transition state of the gas-phase protolysis Sc(Me-amd)Cp2 + N2H4 → Sc(Me-amd)(NH2NH)Cp + CpH, singlet path; Me-amd: N,N'-dimethylacetamidinate
functional: ωB97X-D3(BJ)
Sc-C distance (breaking bond): 2.90 angstrom
Mayer bond order for the Sc-C bond being cleaved: 0.39
H-N distance (breaking bond): 1.48 angstrom
Mayer bond order for the H-N bond being cleaved: 0.25
r_Sc–N (forming bond): 2.12 angstrom
Mayer bond order (MBO) of the Sc–N bond being formed: 1.05

the gas-phase ligand exchange ScCp2Cl + AlH3 → ScHCpCl + AlH2Cp
functional: ωB97X-D3(BJ)
reacting Sc-C bond length in reactant 1: 2.44 angstrom
Mayer bond order in reactant 1 of the Sc–C bond involved in the reaction: 1.82
Sc Hirshfeld charge (first reactant): 0.44 e
length of the reacting Al–H bond in the second reactant: 1.59 angstrom
Mayer bond order of the reacting Al-H bond in the second reactant: 0.95
Hirshfeld atomic charge q(Al) in the second reactant: 0.49 e